Calculations on hexagonal MnIn [P6/mmm] (uniaxial strain ε = +1% along [11$\bar{2}$0]) with LDA yield a density of states within about 0.2 eV of the Fermi energy of 1.238 states/eV per atom, a spin polarisation of the electronic states near the Fermi level of -56.69 % and a largest local spin magnetic moment μ$_{spin}$ of 3.240 Bohr magnetons.
With r2SCAN+SOC, we obtain for Ir2In2B [Immm] (at 3 GPa) a density of states within about 0.2 eV of the Fermi energy of 0.304 states/eV per atom.
With HSE06, we obtain for orthorhombic ScRhCuAu [Pmmm] (at the lattice parameters of ScRhPtAu) a density of states within about 0.2 eV of the Fermi energy of 0.152 states/eV per atom and an average band velocity magnitude at E$_{F}$ of 7.085 10⁵ m/s.
With optPBE-vdW, we obtain for cubic Mg$_{2}$YAg [F$\bar{4}$3m] a density of states within about 0.2 eV of the Fermi energy of 0.639 states/eV per atom, an average band velocity magnitude at E$_{F}$ of 4.207 10⁵ m/s, a G$_{Hill}$ of 21.21 GPa, an E$_{Hill}$ of 55.92 GPa, an elastic stiffness constant C$_{11}$ of 65.46 GPa and an elastic stiffness constant C$_{12}$ of 44.18 GPa.
With r2SCAN, we obtain for cubic TiNbVW [F$\bar{4}$3m] ((001)-plane biaxial strain: +1.5%) a density of states within about 0.2 eV of the Fermi energy of 1.623 states/eV per atom, an average band velocity magnitude at E$_{F}$ of 3.783 10⁵ m/s, a strain-induced change in total energy of 5.520 meV per atom and an average in-plane stress (σ$_{xx}$ + σ$_{yy}$)/2 (tensile > 0) of 3.640 GPa.
Calculations on tetragonal PdNi$_{2}$Ga [P4/mmm] ((110)-plane biaxial strain: -0.8%) with MS-PBEl yield a density of states within about 0.2 eV of the Fermi energy of 0.512 states/eV per atom, an average band velocity magnitude at E$_{F}$ of 3.328 10⁵ m/s, a spin polarisation of the electronic states near the Fermi level of -59.08 %, a largest local spin magnetic moment μ$_{spin}$ of 0.491 Bohr magnetons, a strain-induced change in total energy of 1.868 meV per atom and an average in-plane stress (σ$_{xx}$ + σ$_{yy}$)/2 (tensile > 0) of -2.741 GPa.
With r2SCAN+SOC, we obtain for tetragonal TiAlSb [P4/nmm] (at the lattice parameters of TiGaSb) a density of states within about 0.2 eV of the Fermi energy of 0.764 states/eV per atom.
With HSE03, we obtain for orthorhombic Co$_{3}$Ga$_{2}$Ge$_{2}$ [Immm] a density of states within about 0.2 eV of the Fermi energy of 0.316 states/eV per atom.
Calculations on hexagonal LaZn$_{2}$Ga$_{3}$ [P6/mmm] with OFR2 yield a density of states within about 0.2 eV of the Fermi energy of 0.400 states/eV per atom.
Calculations on tetragonal Ba$_{2}$SrAu [P4/mmm] with WC yield a density of states within about 0.2 eV of the Fermi energy of 1.074 states/eV per atom and an average band velocity magnitude at E$_{F}$ of 3.122 10⁵ m/s.
With HSE06, we obtain for hexagonal Ta$_{4}$Mo$_{3}$ [P6/mmm] (at the lattice parameters of Ta$_{4}$Cr$_{3}$) a density of states within about 0.2 eV of the Fermi energy of 0.790 states/eV per atom.
Calculations on hexagonal Nb$_{2}$W$_{3}$C$_{2}$N$_{3}$ [P$\bar{6}$m2] with r2SCAN yield a density of states within about 0.2 eV of the Fermi energy of 0.233 states/eV per atom.
Calculations on hexagonal PtSn [P6$_{3}$/mmc] (at the lattice parameters of TiSn) with r2SCAN yield a density of states within about 0.2 eV of the Fermi energy of 0.377 states/eV per atom and an average band velocity magnitude at E$_{F}$ of 9.589 10⁵ m/s.
When unstrained VPt3 (phase not stated) is measured, the ordered moment is 1 μB (for V, 1.7 K, atomically ordered). Calculations on VPt3 [Pm-3m] (+1.5% uniaxial strain along [001]) with WC yield a density of states within about 0.2 eV of the Fermi energy of 1.113 states/eV per atom, a spin polarisation of the electronic states near the Fermi level of 73.81 % and a largest local spin magnetic moment μ$_{spin}$ of 1.425 Bohr magnetons.
Calculations on Zr3RhGa3Ge2 [P-62m] with r2SCAN yield a density of states within about 0.2 eV of the Fermi energy of 0.705 states/eV per atom.
With LDA, we obtain for cubic Ba$_{3}$PtN [Pm$\bar{3}$m] a density of states within about 0.2 eV of the Fermi energy of 0.587 states/eV per atom.
With r2SCAN, we obtain for CsAgAsCl6 [C2] (-0.5% uniaxial strain along [001]) (remark: doubtful: the average over energy may be far from the value at the Fermi level itself, and can even change the other way) a density of states within about 0.2 eV of the Fermi energy of 0.577 states/eV per atom.
With sX-LDA, we obtain for rhombohedral BaAuZnIn [R3m] a density of states within about 0.2 eV of the Fermi energy of 0.718 states/eV per atom and an average band velocity magnitude at E$_{F}$ of 4.331 10⁵ m/s.
With LDA, we obtain for hexagonal ZnMoN$_{2}$ [P6$_{3}$mc] ((10$\bar{1}$0)-plane biaxial strain: +3%) a density of states within about 0.2 eV of the Fermi energy of 0.047 states/eV per atom.
With optB88-vdW, we obtain for tetragonal LaCo$_{2}$Ga$_{2}$B [P4/mmm] a density of states within about 0.2 eV of the Fermi energy of 0.612 states/eV per atom, a spin polarisation of the electronic states near the Fermi level of 16.90 % and a largest local spin magnetic moment μ$_{spin}$ of 0.609 Bohr magnetons.
With LDA, we obtain for tetragonal Zr$_{4}$CuAg [P4/mmm] a density of states within about 0.2 eV of the Fermi energy of 0.703 states/eV per atom.
With HSEsol, we obtain for monoclinic RhCuTe$_{4}$ [P2/m] (+1.6% [100] uniaxial strain, lateral dimensions fixed) a density of states within about 0.2 eV of the Fermi energy of 0.234 states/eV per atom.
With rev-vdW-DF2, we obtain for tetragonal Nb$_{2}$Al [I4/mmm] a density of states within about 0.2 eV of the Fermi energy of 1.058 states/eV per atom and an average band velocity magnitude at E$_{F}$ of 2.861 10⁵ m/s.
Calculations on CsCl-type cadmium oxide with PBEsol yield a density of states within about 0.2 eV of the Fermi energy of 0.293 states/eV per atom, an average band velocity magnitude at E$_{F}$ of 1.593 10⁵ m/s and an E − E$_{rocksalt}$ of 374.3 meV per atom.